Relaxed structures from a DFT study of vanadium (V, which isn't a vacancy) on In's site in InAl3P4 (P-43m)

They can include metastable forms and reference structures, such as a clean host or a free molecule. Learned potentials proposed many of the starting structures, and made any amorphous part.

A periodic cell (Al18In5P24V, net moment 2 μB), relaxed in HSE06:
48
Lattice="-5.5794 -5.5794 5.5794 -5.5794 5.5794 5.5794 -5.5794 0 -11.1589" pbc="T T T"
P -7.044 1.469 -7.03
Al -8.385 -2.803 -5.594
In -5.583 0.002 -5.581
Al -8.386 2.814 -5.579
P -9.77 -4.184 -4.196
P -7.044 -1.467 -4.135
P -9.7 1.455 -4.127
Al -11.166 -2.804 -2.81
Al -8.368 -0.006 -2.795
Al -2.769 0.002 -2.772
Al -11.152 2.814 -2.816
Al -5.574 2.785 -2.79
P -7.042 -4.132 -1.47
P -9.702 -1.471 -1.469
P -4.125 -1.456 -1.462
P -7.033 1.448 -1.454
P -12.608 1.473 -1.476
P -9.701 4.129 -1.459
P -15.348 -1.379 -1.388
Al -8.367 -2.799 -0.003
In -11.159 -0.001 -0.021
In -5.572 -0.001 0.011
Al -8.368 2.791 -0.003
P -1.391 -1.383 1.386
P -9.693 -4.132 1.462
P -12.608 -1.453 1.454
P -7.03 -1.469 1.461
P -9.701 1.448 1.45
P -4.128 1.474 1.469
P -7.034 4.129 1.452
Al -5.571 -2.805 2.804
Al -13.966 0.001 2.764
Al -8.366 -0.007 2.789
Al -2.773 0.012 2.774
Al -11.162 2.786 2.782
Al -5.582 2.816 2.809
P -9.692 -1.468 4.128
P -4.113 -1.446 4.11
P -7.036 1.457 4.119
P -6.967 -4.185 4.191
V -5.581 -5.571 5.58
Al -8.35 -2.803 5.588
In -11.151 0.001 5.572
In -5.578 0.001 5.574
Al -8.349 2.812 5.574
P -7.043 -1.445 7.043
P -9.693 1.469 7.026
Al -8.384 0.011 8.379

A periodic cell (Al18In5P24V, charge -1, net moment 3 μB), relaxed in HSE06:
48
Lattice="-5.5794 -5.5794 5.5794 -5.5794 5.5794 5.5794 -5.5794 0 -11.1589" pbc="T T T"
P -9.706 -1.446 -7.029
P -7.034 1.46 -7.037
Al -8.405 -2.826 -5.575
In -5.58 0.001 -5.587
Al -8.379 2.818 -5.609
P -9.767 -4.194 -4.202
P -7.049 -1.458 -4.141
P -9.703 1.474 -4.131
Al -11.148 -2.829 -2.841
Al -5.588 -2.776 -2.793
Al -8.371 0.009 -2.799
Al -2.761 0.033 -2.761
Al -11.18 2.82 -2.81
P -7.041 -4.118 -1.46
P -9.71 -1.464 -1.481
P -4.118 -1.454 -1.462
P -15.276 -1.395 -1.456
P -12.603 1.462 -1.461
P -7.026 1.46 -1.458
P -9.698 4.131 -1.467
Al -8.368 -2.771 -0.003
In -11.157 -0.004 -0.014
In -5.571 -0.005 0.007
Al -8.367 2.8 -0.005
P -9.694 -4.119 1.453
P -12.616 -1.451 1.453
P -7.022 -1.464 1.472
P -1.462 -1.4 1.454
P -9.705 1.462 1.453
P -4.129 1.466 1.457
P -7.041 4.13 1.46
Al -11.149 -2.776 2.784
Al -5.586 -2.828 2.835
Al -13.973 0.032 2.754
Al -8.362 0.007 2.792
Al -2.794 0.002 2.788
Al -5.556 2.823 2.805
P -9.686 -1.46 4.132
P -7.037 1.478 4.123
P -6.965 -4.194 4.195
Al -8.327 -2.824 5.567
In -11.157 -0.003 5.577
In -5.582 0.006 5.575
Al -8.359 2.816 5.605
V -5.58 5.485 5.58
P -7.03 -1.447 7.028
P -9.707 1.457 7.029
Al -8.365 0.004 8.365

A periodic cell (Al18In5P24V, charge -2, net moment 4 μB), relaxed in HSE06:
48
Lattice="-5.5794 -5.5794 5.5794 -5.5794 5.5794 5.5794 -5.5794 0 -11.1589" pbc="T T T"
P -7.057 1.464 -7.043
Al -8.411 -2.846 -5.568
In -5.594 0.008 -5.605
Al -8.404 2.839 -5.616
P -9.735 -4.194 -4.157
P -7.047 -1.456 -4.143
P -9.707 1.472 -4.134
Al -11.143 -2.842 -2.835
Al -5.593 -2.779 -2.787
Al -13.967 -0.029 -2.767
Al -8.378 0.009 -2.806
Al -2.764 0.028 -2.77
Al -11.188 2.836 -2.827
P -9.711 -1.456 -1.469
P -4.12 -1.455 -1.467
P -12.61 1.459 -1.473
P -7.029 1.457 -1.462
P -9.697 4.125 -1.462
P -7.029 -4.126 -1.443
Al -8.366 -2.773 -0.001
In -11.168 0.002 -0.014
In -5.561 0.004 0.006
V -0.002 0.002 0.001
Al -8.368 2.796 -0.003
P -9.708 -4.125 1.437
P -1.418 -1.386 1.419
P -12.615 -1.453 1.458
P -7.018 -1.455 1.463
P -9.706 1.458 1.458
P -4.122 1.464 1.466
P -7.04 4.124 1.457
Al -11.147 -2.779 2.779
Al -5.588 -2.844 2.829
Al -13.972 0.027 2.763
Al -8.355 0.007 2.798
Al -2.77 -0.029 2.761
Al -5.548 2.838 2.823
P -6.997 -4.195 4.149
P -9.69 -1.457 4.133
P -4.12 -1.466 4.122
P -7.034 1.476 4.127
Al -8.322 -2.842 5.558
In -11.143 0.004 5.595
In -5.58 -0.013 5.573
Al -8.336 2.838 5.612
P -7.034 -1.466 7.032
P -9.681 1.459 7.035
P -9.741 -1.381 9.737

A periodic cell (Al18In5P24V, charge -4), relaxed in HSE06:
48
Lattice="-5.5794 -5.5794 5.5794 -5.5794 5.5794 5.5794 -5.5794 0 -11.1589" pbc="T T T"
P -7.034 1.453 -7.045
Al -8.45 -2.849 -5.577
In -5.579 -0.035 -5.593
Al -8.421 2.804 -5.644
P -9.796 -4.255 -4.229
P -7.067 -1.472 -4.154
P -9.701 1.455 -4.123
Al -11.152 -2.854 -2.88
Al -11.216 2.811 -2.852
Al -5.591 -2.749 -2.793
Al -8.377 -0.033 -2.795
Al -2.777 0.027 -2.765
P -7.051 -4.118 -1.466
P -9.735 -1.481 -1.484
P -4.112 -1.474 -1.456
P -12.617 1.461 -1.459
P -7.043 1.463 -1.468
P -9.716 4.107 -1.492
Al -8.372 -2.746 -0.005
In -11.176 -0.042 -0.011
In -5.585 -0.016 -0.016
Al -8.373 2.832 -0.005
P -9.71 -4.118 1.443
P -12.646 -1.479 1.443
P -1.406 -1.359 1.368
P -9.723 1.469 1.436
P -7.024 -1.467 1.467
P -4.141 1.448 1.454
P -7.042 4.116 1.474
Al -13.984 0.009 2.747
Al -5.611 -2.875 2.846
Al -11.159 -2.749 2.779
Al -8.39 -0.004 2.768
Al -2.764 -0.001 2.756
Al -5.545 2.791 2.833
P -9.693 -1.465 4.135
P -4.133 -1.463 4.105
P -7.058 1.446 4.119
P -6.957 -4.243 4.219
Al -8.327 -2.866 5.557
In -11.178 -0.012 5.572
In -5.578 0.008 5.574
Al -8.341 2.781 5.627
V -5.589 5.547 5.574
P -7.053 -1.458 7.022
P -9.717 1.443 7.036
Al -8.4 0 8.4
P -9.783 -1.36 9.761

A periodic cell (Al18In5P24V, charge -4, net moment 4 μB), relaxed in HSE06:
48
Lattice="-5.5794 -5.5794 5.5794 -5.5794 5.5794 5.5794 -5.5794 0 -11.1589" pbc="T T T"
P -7.046 1.449 -7.049
Al -8.417 -2.815 -5.565
In -5.588 -0.001 -5.604
Al -8.416 2.828 -5.625
V -11.141 5.537 -5.574
P -9.767 -4.152 -4.186
P -7.042 -1.452 -4.137
P -9.723 1.462 -4.145
Al -11.152 -2.814 -2.838
Al -8.404 -0.005 -2.822
Al -11.2 2.835 -2.839
Al -5.588 2.77 -2.798
Al -13.992 -0.048 -2.743
Al -2.747 0.043 -2.747
P -7.063 -4.138 -1.471
P -9.716 -1.461 -1.465
P -4.123 -1.471 -1.469
P -7.045 1.438 -1.46
P -12.628 1.456 -1.466
P -9.707 4.113 -1.472
Al -8.371 -2.802 0
In -11.191 -0.015 -0.022
In -5.565 0.006 -0.006
Al -8.376 2.766 -0.002
P -12.638 -1.466 1.447
P -7.035 -1.46 1.447
P -1.431 -1.416 1.391
P -9.726 1.443 1.446
P -7.047 4.116 1.446
P -9.707 -4.134 1.453
P -4.123 1.447 1.453
Al -14.024 0.016 2.716
Al -2.752 -0.048 2.745
Al -5.612 -2.847 2.822
Al -8.369 0.022 2.791
Al -11.172 2.772 2.792
Al -5.571 2.797 2.806
P -9.719 -1.46 4.115
P -4.121 -1.469 4.1
P -7.039 1.452 4.131
P -4.185 4.148 4.143
P -6.976 -4.181 4.188
Al -8.345 -2.839 5.543
In -5.58 -0.057 5.577
In -11.168 0.022 5.577
Al -8.354 2.799 5.603
P -7.063 -1.464 7.037
P -9.709 1.44 7.043

A periodic cell (Al18In5P24V, charge -3, net moment 5 μB), relaxed in HSE06:
48
Lattice="-5.5794 -5.5794 5.5794 -5.5794 5.5794 5.5794 -5.5794 0 -11.1589" pbc="T T T"
P -7.038 1.456 -7.052
P -9.685 -1.455 -7.049
Al -8.413 -2.822 -5.561
In -5.574 0.018 -5.599
Al -8.4 2.814 -5.616
P -9.768 -4.155 -4.187
P -7.03 -1.444 -4.136
P -9.709 1.46 -4.136
Al -11.144 -2.819 -2.838
Al -5.587 -2.786 -2.788
Al -8.38 0.01 -2.806
Al -11.187 2.821 -2.829
Al -13.992 -0.031 -2.743
Al -2.732 0.04 -2.732
P -7.05 -4.123 -1.462
P -4.11 -1.461 -1.464
P -9.708 -1.449 -1.457
P -12.625 1.465 -1.463
P -7.029 1.455 -1.458
P -9.694 4.125 -1.468
Al -8.366 -2.777 0.001
In -11.178 0.008 -0.013
In -5.551 0.008 0.002
Al -8.368 2.789 -0.002
P -9.689 -4.124 1.459
P -12.623 -1.456 1.455
P -7.018 -1.448 1.453
P -9.709 1.456 1.455
P -4.11 1.463 1.458
P -7.042 4.127 1.462
Al -14.004 0.039 2.727
Al -2.745 -0.034 2.739
Al -11.153 -2.785 2.78
Al -5.59 -2.824 2.836
Al -8.354 0.011 2.797
Al -5.553 2.815 2.82
P -9.707 -1.443 4.125
P -7.032 1.462 4.132
P -6.971 -4.155 4.187
P -4.163 4.148 4.16
Al -8.327 -2.818 5.555
In -11.16 0.018 5.588
In -5.579 -0.039 5.575
Al -8.335 2.818 5.614
V -5.57 5.55 5.57
P -7.053 -1.454 7.046
P -9.699 1.455 7.046
P -6.987 4.163 6.984

A periodic cell (Al18In5P24V, charge -4, net moment 2 μB), relaxed in HSE06:
48
Lattice="-5.5794 -5.5794 5.5794 -5.5794 5.5794 5.5794 -5.5794 0 -11.1589" pbc="T T T"
P -7.059 1.461 -7.038
Al -8.403 -2.849 -5.565
In -5.595 0.005 -5.598
Al -8.397 2.847 -5.613
P -9.735 -4.207 -4.163
P -12.598 -1.476 -4.138
P -7.047 -1.457 -4.135
P -9.706 1.488 -4.131
Al -11.136 -2.849 -2.829
Al -5.586 -2.781 -2.79
Al -13.948 -0.032 -2.786
Al -8.378 0.016 -2.808
Al -2.773 0.03 -2.78
Al -11.188 2.843 -2.82
P -9.699 -1.46 -1.474
P -4.122 -1.447 -1.468
P -12.607 1.452 -1.473
P -7.035 1.459 -1.456
P -9.695 4.129 -1.461
P -7.018 -4.121 -1.44
Al -8.365 -2.778 -0.001
In -11.159 -0.006 -0.019
In -5.573 0 0.007
Al -8.37 2.795 -0.001
P -9.719 -4.119 1.437
P -1.434 -1.373 1.43
P -7.03 -1.457 1.467
P -12.614 -1.446 1.462
P -9.706 1.457 1.453
P -4.129 1.457 1.469
P -7.041 4.13 1.453
Al -5.594 -2.852 2.819
Al -11.154 -2.781 2.783
Al -13.963 0.031 2.774
Al -8.355 0.017 2.799
Al -2.787 -0.028 2.779
Al -5.549 2.847 2.818
P -9.684 -1.462 4.123
P -4.132 -1.481 4.128
P -7.031 1.488 4.128
P -6.996 -4.208 4.152
Al -8.328 -2.847 5.557
In -11.136 -0.001 5.585
In -5.574 -0.005 5.572
Al -8.343 2.843 5.606
V -5.587 5.566 5.585
P -9.678 1.455 7.031
P -9.731 -1.361 9.73

A periodic cell (Al18In5P24V, charge +2), relaxed in DD-RSH-CAM:
48
Lattice="-5.5794 -5.5794 5.5794 -5.5794 5.5794 5.5794 -5.5794 0 -11.1589" pbc="T T T"
Al -8.36 0.08 -8.37
P -7.062 1.493 -6.996
Al -8.367 -2.791 -5.649
In -5.594 -0.001 -5.544
Al -8.383 2.82 -5.511
P -9.839 -4.24 -4.258
P -7.071 -1.501 -4.133
P -12.641 -1.427 -4.094
P -9.694 1.438 -4.122
Al -11.22 -2.792 -2.789
Al -2.783 -0.051 -2.781
Al -8.361 -0.023 -2.787
Al -11.085 2.821 -2.814
Al -5.573 2.768 -2.776
P -7.061 -4.137 -1.499
P -9.691 -1.511 -1.493
P -4.153 -1.449 -1.459
P -7.04 1.44 -1.451
P -12.585 1.499 -1.504
P -9.706 4.143 -1.438
Al -8.366 -2.825 -0.003
In -11.131 -0.005 -0.047
In -5.599 -0.005 0.035
Al -8.367 2.78 -0.002
P -1.326 -1.306 1.319
P -9.694 1.44 1.446
P -7.028 4.145 1.431
P -9.675 -4.136 1.491
P -7.041 -1.509 1.484
P -12.579 -1.446 1.45
P -4.152 1.499 1.497
Al -5.517 -2.793 2.784
Al -13.952 -0.052 2.772
Al -8.373 -0.024 2.78
Al -11.165 2.768 2.768
Al -5.65 2.822 2.806
P -9.664 -1.503 4.124
P -4.093 -1.432 4.087
P -7.041 1.44 4.114
P -6.899 -4.242 4.256
In -11.138 -0.001 5.534
Al -8.353 2.817 5.505
V -5.582 -5.561 5.583
Al -8.368 -2.79 5.643
In -5.577 0.003 5.574
P -9.675 1.491 6.995
Al -8.375 0.078 8.364
P -9.839 -1.301 9.84

A periodic cell (Al18In5P24V, charge +1, net moment 1 μB), relaxed in DD-RSH-CAM:
48
Lattice="-5.5794 -5.5794 5.5794 -5.5794 5.5794 5.5794 -5.5794 0 -11.1589" pbc="T T T"
Al -8.345 0.049 -8.388
P -7.033 1.478 -7.026
Al -8.362 -2.779 -5.631
In -5.571 0.001 -5.566
Al -8.373 2.796 -5.552
P -9.773 -4.194 -4.25
P -7.041 -1.48 -4.139
P -12.629 -1.433 -4.104
P -9.69 1.436 -4.126
Al -11.181 -2.802 -2.817
Al -8.355 -0.018 -2.796
Al -2.768 -0.033 -2.778
Al -11.12 2.813 -2.834
Al -5.574 2.777 -2.79
P -7.051 -4.13 -1.502
P -9.687 -1.497 -1.491
P -4.13 -1.459 -1.46
P -7.031 1.442 -1.456
P -12.596 1.491 -1.497
P -9.703 4.126 -1.463
P -15.352 -1.366 -1.348
Al -8.362 -2.815 -0.01
In -11.141 -0.005 -0.047
In -5.577 -0.004 0.023
Al -8.361 2.788 -0.01
P -12.592 -1.455 1.438
P -9.691 1.443 1.436
P -7.021 4.129 1.441
P -9.673 -4.131 1.48
P -7.032 -1.497 1.466
P -4.128 1.493 1.476
Al -5.545 -2.803 2.797
Al -13.956 -0.034 2.758
Al -8.367 -0.02 2.772
Al -11.152 2.778 2.766
Al -5.604 2.816 2.811
P -9.682 -1.482 4.114
P -4.095 -1.436 4.083
P -7.035 1.438 4.102
P -6.952 -4.197 4.234
In -11.151 -0.001 5.541
Al -8.351 2.792 5.532
V -5.575 -5.571 5.576
Al -8.361 -2.779 5.609
In -5.573 -0.002 5.567
P -6.957 4.21 6.911
P -9.696 1.476 7.007
Al -8.38 0.05 8.367

A periodic cell (Al18In5P24V, net moment 2 μB), relaxed in DD-RSH-CAM:
48
Lattice="-5.5794 -5.5794 5.5794 -5.5794 5.5794 5.5794 -5.5794 0 -11.1589" pbc="T T T"
P -7.045 1.47 -7.033
Al -8.383 -2.801 -5.593
In -5.583 0.001 -5.582
Al -8.384 2.811 -5.579
P -9.762 -4.176 -4.187
P -7.045 -1.467 -4.132
P -9.698 1.458 -4.125
Al -11.165 -2.802 -2.808
Al -8.368 -0.005 -2.795
Al -2.772 0.003 -2.775
Al -11.153 2.812 -2.813
Al -5.576 2.785 -2.79
P -7.042 -4.129 -1.47
P -9.699 -1.472 -1.47
P -4.122 -1.459 -1.465
P -12.611 1.474 -1.476
P -7.035 1.45 -1.455
P -9.698 4.126 -1.462
P -15.339 -1.389 -1.396
Al -8.367 -2.799 -0.003
In -11.159 -0.001 -0.021
In -5.571 -0.002 0.01
Al -8.368 2.791 -0.003
P -1.399 -1.391 1.394
P -9.693 -4.129 1.463
P -12.61 -1.455 1.456
P -7.034 -1.469 1.462
P -9.7 1.45 1.452
P -4.125 1.474 1.47
P -7.037 4.127 1.454
Al -5.573 -2.802 2.802
Al -13.963 0.002 2.768
Al -8.367 -0.006 2.789
Al -2.775 0.01 2.776
Al -11.161 2.786 2.782
Al -5.582 2.814 2.807
P -9.691 -1.469 4.124
P -4.112 -1.45 4.109
P -7.038 1.46 4.118
P -6.975 -4.177 4.183
V -5.58 -5.572 5.58
Al -8.352 -2.8 5.586
In -11.151 0 5.573
In -5.578 0.001 5.574
Al -8.352 2.81 5.575
P -7.044 -1.447 7.044
P -9.692 1.469 7.029
Al -8.382 0.01 8.377

A periodic cell (Al18In5P24V, charge -1, net moment 3 μB), relaxed in DD-RSH-CAM:
48
Lattice="-5.5794 -5.5794 5.5794 -5.5794 5.5794 5.5794 -5.5794 0 -11.1589" pbc="T T T"
P -9.707 -1.45 -7.029
P -7.032 1.461 -7.041
Al -8.4 -2.818 -5.571
In -5.577 0 -5.59
Al -8.374 2.814 -5.611
P -9.755 -4.178 -4.19
P -7.046 -1.455 -4.135
P -9.7 1.477 -4.13
Al -11.142 -2.822 -2.835
Al -5.586 -2.776 -2.791
Al -8.37 0.011 -2.799
Al -2.763 0.038 -2.765
Al -11.18 2.812 -2.802
P -7.039 -4.115 -1.458
P -9.705 -1.461 -1.478
P -4.112 -1.455 -1.467
P -15.261 -1.413 -1.474
P -12.608 1.461 -1.458
P -7.028 1.462 -1.459
P -9.692 4.128 -1.471
Al -8.368 -2.772 -0.003
In -11.159 -0.006 -0.011
In -5.569 -0.005 0.003
Al -8.367 2.8 -0.004
P -9.697 -4.116 1.452
P -12.621 -1.452 1.457
P -7.028 -1.459 1.468
P -1.482 -1.424 1.476
P -9.703 1.464 1.455
P -4.124 1.466 1.453
P -7.045 4.127 1.464
Al -11.152 -2.776 2.783
Al -5.591 -2.819 2.828
Al -13.97 0.037 2.758
Al -8.364 0.008 2.792
Al -2.8 0.002 2.795
Al -5.554 2.817 2.798
P -9.688 -1.46 4.127
P -7.039 1.481 4.121
P -6.974 -4.179 4.181
Al -8.33 -2.817 5.562
In -11.159 -0.005 5.579
In -5.581 0.007 5.575
Al -8.366 2.81 5.605
V -5.584 5.472 5.584
P -7.028 -1.451 7.027
P -9.71 1.457 7.033
Al -8.359 0.002 8.358

A periodic cell (Al18In5P24V, charge -2, net moment 4 μB), relaxed in DD-RSH-CAM:
48
Lattice="-5.5794 -5.5794 5.5794 -5.5794 5.5794 5.5794 -5.5794 0 -11.1589" pbc="T T T"
P -7.031 1.46 -7.035
Al -8.398 -2.812 -5.566
In -5.578 0.007 -5.588
Al -8.377 2.828 -5.609
P -9.758 -4.173 -4.189
P -7.045 -1.454 -4.131
P -9.707 1.482 -4.137
Al -11.14 -2.814 -2.829
Al -5.583 -2.79 -2.792
Al -8.382 0.019 -2.808
Al -2.751 0.04 -2.757
Al -11.178 2.826 -2.801
P -7.04 -4.116 -1.461
P -9.701 -1.461 -1.473
P -4.114 -1.453 -1.469
P -12.609 1.46 -1.459
P -7.037 1.459 -1.457
P -9.69 4.13 -1.466
Al -8.367 -2.788 0
In -11.164 -0.002 -0.013
In -5.568 0.002 0.002
Al -8.37 2.787 0
P -9.699 -4.116 1.46
P -12.621 -1.451 1.461
P -7.03 -1.456 1.466
P -1.484 -1.428 1.481
P -9.705 1.457 1.455
P -4.125 1.463 1.453
P -7.042 4.131 1.457
Al -13.983 0.04 2.749
Al -11.157 -2.79 2.786
Al -5.592 -2.815 2.817
Al -8.352 0.02 2.8
Al -2.797 -0.013 2.794
Al -5.557 2.83 2.796
P -9.687 -1.458 4.12
P -4.124 -1.457 4.123
P -7.025 1.481 4.129
P -6.972 -4.173 4.177
Al -8.334 -2.813 5.557
In -11.153 0.004 5.576
In -5.577 -0.018 5.576
Al -8.361 2.824 5.6
V -5.586 5.465 5.584
P -7.032 -1.455 7.029
P -9.703 1.456 7.027
Al -8.361 -0.016 8.361
P -9.684 -1.417 9.682

A periodic cell (Al18In5P24V, charge -4), relaxed in DD-RSH-CAM with forces of up to 0.11 eV/Å left:
48
Lattice="-5.5794 -5.5794 5.5794 -5.5794 5.5794 5.5794 -5.5794 0 -11.1589" pbc="T T T"
P -7.035 1.45 -7.048
Al -8.438 -2.85 -5.573
In -5.579 -0.041 -5.595
Al -8.418 2.802 -5.645
P -9.782 -4.238 -4.214
P -7.071 -1.468 -4.145
P -9.701 1.46 -4.121
Al -11.152 -2.85 -2.872
Al -5.591 -2.747 -2.794
Al -13.975 -0.008 -2.761
Al -8.377 -0.025 -2.791
Al -2.787 0.027 -2.775
Al -11.22 2.811 -2.849
P -7.049 -4.115 -1.466
P -9.73 -1.478 -1.486
P -4.11 -1.475 -1.457
P -12.618 1.456 -1.462
P -7.043 1.469 -1.464
P -9.711 4.106 -1.496
Al -8.373 -2.746 -0.006
In -11.177 -0.047 -0.009
In -5.586 -0.017 -0.016
Al -8.373 2.837 -0.004
P -9.717 -4.114 1.437
P -12.65 -1.481 1.446
P -1.419 -1.373 1.374
P -9.723 1.472 1.434
P -7.026 -1.47 1.469
P -4.138 1.448 1.456
P -7.041 4.117 1.477
Al -13.979 0.009 2.75
Al -5.61 -2.871 2.848
Al -11.16 -2.748 2.779
Al -8.391 -0.002 2.765
Al -2.768 -0.005 2.755
Al -5.541 2.791 2.832
P -9.69 -1.466 4.128
P -4.123 -1.468 4.11
P -7.059 1.449 4.114
P -6.975 -4.239 4.202
Al -8.331 -2.866 5.552
In -11.177 -0.015 5.571
In -5.579 0.009 5.572
Al -8.348 2.777 5.627
V -5.587 5.554 5.577
P -7.056 -1.464 7.018
P -9.717 1.441 7.043
P -9.771 -1.371 9.757

A periodic cell (Al18In5P24V, charge -4, net moment 4 μB), relaxed in DD-RSH-CAM:
48
Lattice="-5.5794 -5.5794 5.5794 -5.5794 5.5794 5.5794 -5.5794 0 -11.1589" pbc="T T T"
P -7.037 1.436 -7.035
Al -8.439 -2.84 -5.569
In -5.569 -0.033 -5.588
Al -8.399 2.777 -5.612
P -9.783 -4.175 -4.16
P -7.062 -1.466 -4.142
P -9.719 1.46 -4.118
Al -11.164 -2.819 -2.826
Al -5.592 -2.769 -2.799
Al -8.38 -0.013 -2.798
Al -2.78 0.028 -2.77
Al -11.209 2.82 -2.832
P -7.054 -4.118 -1.471
P -9.715 -1.467 -1.474
P -4.11 -1.475 -1.47
P -12.632 1.459 -1.459
P -7.041 1.46 -1.464
P -9.705 4.104 -1.485
Al -8.37 -2.764 -0.003
In -11.171 -0.022 -0.015
In -5.582 -0.022 -0.024
Al -8.37 2.809 -0.005
P -9.712 -4.115 1.444
P -12.645 -1.459 1.442
P -1.434 -1.388 1.407
P -4.142 1.438 1.448
P -9.717 1.462 1.442
P -7.028 -1.465 1.466
P -7.043 4.126 1.465
Al -5.608 -2.856 2.841
Al -11.169 -2.767 2.773
Al -13.994 0.012 2.752
Al -8.385 -0.003 2.778
Al -2.783 -0.014 2.769
Al -5.576 2.768 2.804
P -9.71 -1.462 4.12
P -4.131 -1.472 4.11
P -7.063 1.454 4.128
P -4.112 4.09 4.091
P -7.024 -4.175 4.187
V -5.532 5.514 5.508
Al -8.361 -2.827 5.565
In -11.174 0.003 5.565
In -5.577 -0.007 5.566
Al -8.352 2.801 5.616
P -7.049 -1.458 7.027
P -9.717 1.447 7.043
Al -8.391 -0.009 8.385

A periodic cell (Al18In5P24V, charge -3, net moment 5 μB), relaxed in DD-RSH-CAM with forces of up to 0.10 eV/Å left:
48
Lattice="-5.5794 -5.5794 5.5794 -5.5794 5.5794 5.5794 -5.5794 0 -11.1589" pbc="T T T"
P -6.982 -1.394 -9.749
P -9.699 -1.465 -7.037
P -7.025 1.441 -7.048
P -9.69 4.088 -7.036
Al -8.418 -2.828 -5.56
In -5.566 0 -5.585
Al -8.374 2.776 -5.602
P -9.773 -4.155 -4.154
P -7.045 -1.455 -4.132
P -9.711 1.461 -4.118
Al -11.143 -2.801 -2.808
Al -5.58 -2.774 -2.792
Al -8.367 0.013 -2.796
Al -2.758 0.033 -2.751
Al -11.189 2.821 -2.817
P -7.042 -4.11 -1.466
P -4.105 -1.463 -1.46
P -9.691 -1.446 -1.458
P -12.63 1.465 -1.462
P -7.027 1.465 -1.455
P -9.694 4.121 -1.471
Al -8.357 -2.771 0
In -11.165 0.006 -0.014
In -5.561 -0.003 -0.004
Al -8.363 2.801 -0.002
P -9.692 -4.111 1.454
P -7.02 -1.453 1.465
P -12.626 -1.449 1.45
P -9.705 1.467 1.45
P -4.112 1.45 1.458
P -7.039 4.132 1.466
Al -11.159 -2.778 2.774
Al -5.593 -2.827 2.835
Al -13.987 0.032 2.751
Al -8.362 0.012 2.787
Al -2.765 -0.032 2.766
Al -5.563 2.788 2.804
P -9.713 -1.438 4.108
P -7.047 1.464 4.132
P -7.024 -4.131 4.181
Al -8.366 -2.791 5.562
In -11.162 0.014 5.577
In -5.579 -0.015 5.573
Al -8.338 2.822 5.616
P -7.046 -1.461 7.043
P -9.699 1.458 7.046
Al -8.396 -0.023 8.396
V -11.119 -0.029 11.086

A periodic cell (Al18In5P24V, charge -4, net moment 2 μB), relaxed in DD-RSH-CAM:
48
Lattice="-5.5794 -5.5794 5.5794 -5.5794 5.5794 5.5794 -5.5794 0 -11.1589" pbc="T T T"
P -7.039 1.465 -7.033
Al -8.4 -2.821 -5.565
In -5.58 0.008 -5.587
Al -8.384 2.836 -5.609
P -9.755 -4.184 -4.186
P -7.05 -1.456 -4.134
P -9.708 1.485 -4.138
Al -11.139 -2.822 -2.832
Al -5.587 -2.789 -2.793
Al -13.932 -0.009 -2.802
Al -8.384 0.019 -2.809
Al -2.756 0.035 -2.759
Al -11.174 2.832 -2.807
P -7.041 -4.114 -1.458
P -9.701 -1.467 -1.478
P -4.114 -1.458 -1.47
P -12.601 1.463 -1.46
P -7.04 1.461 -1.459
P -9.69 4.13 -1.465
Al -8.366 -2.784 0.002
In -11.156 -0.006 -0.013
In -5.571 0 0
Al -8.37 2.786 0
P -9.701 -4.114 1.458
P -12.618 -1.455 1.46
P -7.025 -1.46 1.469
P -1.492 -1.414 1.49
P -9.703 1.46 1.459
P -4.132 1.469 1.457
P -7.044 4.131 1.457
Al -11.155 -2.79 2.787
Al -5.591 -2.822 2.82
Al -13.978 0.035 2.751
Al -8.349 0.019 2.8
Al -2.806 -0.006 2.799
Al -5.56 2.838 2.804
P -9.682 -1.461 4.121
P -4.122 -1.46 4.124
P -7.027 1.485 4.131
P -6.972 -4.185 4.173
Al -8.33 -2.821 5.554
In -11.152 0.003 5.572
In -5.577 -0.02 5.574
Al -8.356 2.829 5.599
V -5.59 5.456 5.589
P -7.033 -1.458 7.029
P -9.699 1.458 7.024
P -9.68 -1.397 9.677
